DFT results

DFT-PBE gives Ni_Al^{0} (site 3 of 4) in NiCu2Al4 in R3m (periodic cell with 28 atoms) a maximum host-atom displacement of 0.099 Å.